DFT results

GGA-PBEsol gives monoclinic Ga₂PSb (Cm) a mean distance from Sb to its 4 nearest neighbours of 2.593 Å.